First-principles data

DFT (PBE) run on NiAs-type BiNi finished: density of states within about 0.2 eV of the Fermi level = 0.659 states/eV per atom, mean Fermi velocity = 5.902 10⁵ m/s, Drude plasma energy (mean over directions) = 6.329 eV, Drude plasma energy (in the basal plane) = 6.648 eV, Drude plasma energy (along c) = 5.636 eV, resistivity times mean free path, ρλ (mean over directions) = 8.880 10⁻¹⁶ Ω m²
PBE+D3(BJ) run on ordered Cd₀.₈Hg₀.₂S in I4̄m2 finished: theoretical band gap = 0.65 eV